Computed values

Q: What does transition-state theory on r2SCAN+rVV10 give for the reaction Si3H8 → SiH(SiH3)2* + H* (opening one of the surface's Si-Ge bonds) on Si0.5Ge0.5(100)-(2×1), with one H on each dimer atom (1.22 nm² cell, gas at 10 Pa) (remark: this method missed its lab check on sticking probabilities; one random arrangement of the alloy; with estimated vibrations)?
A: The log10(A / s⁻¹) for the reaction from the adsorbed state at 250 °C is 13.2 and the log10 of the first-order rate constant for reaction of the adsorbed species, in s⁻¹, at 250 °C is -6.4.

Task: estimate the transition-state theory on r2SCAN+rVV10 result for the reaction [C4H9S]* + Hf(OtBu)4 → OtBu* + [C4H9S]Hf(OtBu)3 (Hf(OtBu)4 = tetrakis(tert-butoxo)hafnium) at a full inhibitor layer of butanethiol (bound by BuSH → C4H9S* + ½ H2; 6.1 per nm²) on bare W(110) (1.48 nm² cell, gas at 10 Pa) (remark: not checked against measurements; a surface atom is drawn up, over an unknown barrier; an inhibitor lifts off the surface, over an unknown barrier; from a constrained structure, not a true saddle; with estimated vibrations).
Answer: log10(A / s⁻¹) for the reaction from the adsorbed state at 250 °C 9.7 and log10 of the first-order rate constant for reaction of the adsorbed species, in s⁻¹, at 250 °C -74.4